{"compound": "theta-Al2Cu", "space_group": "I4/mcm", "system": "(101) surface, 5.6 Å film", "expt.": "bulk Al2Cu (Al2Cu type, I4/mcm): band gap = 0 eV (a metal, no gap)", "method": "vdW-DF-cx", "calculated band gap Eg [eV]": 0.00}
{"compound": "hexagonal Ga2AlAs3", "space_group": "P6_3mc", "system": "substitutional zinc on the gallium site (Zn_Ga) (site 2 of 2), 1 in every 12 substituted", "method": "DFT (LDA)", "remark": "doubtful: it includes the strain energy of another functional's geometry", "substitution energy E_sub [eV]": 0.75}
{"compound": "trigonal MnAsPO6", "space_group": "P312", "method": "LDA+U", "net magnetization [μ_B/atom]": 0.56}
{"compound": "Sr2F3Cl", "space_group": "R3m", "method": "DFT-PBE", "electron effective mass m* [m₀]": 0.50}